BLYP gives La2ScAlO6 (R-3, no. 148) (-1.6% (0001) biaxial strain) (remark: doubtful) an effective mass of electrons of 2.05 m_e.